{"compound": "monoclinic AlAs5Ga5Sb", "space_group": "P2", "method": "r2SCAN", "mean distance from Sb to its 4 nearest neighbours [Å]": 2.596, "mean distance from As to its 4 nearest neighbours [Å]": 2.469}
{"compound": "monoclinic AlAs3Ga2InSb", "space_group": "Cm", "method": "r2SCAN", "mean distance from Sb to its 4 nearest neighbours [Å]": 2.643, "mean distance from As to its 4 nearest neighbours [Å]": 2.528}
{"compound": "orthorhombic AsK2Mg2Sb", "space_group": "Imma", "method": "PBEsol", "mean distance from Sb to its 4 nearest neighbours [Å]": 2.908}
{"compound": "monoclinic Al3AsGaSb3", "space_group": "Pm", "method": "r2SCAN", "mean distance from Sb to its 4 nearest neighbours [Å]": 2.657, "mean distance from As to its 4 nearest neighbours [Å]": 2.512}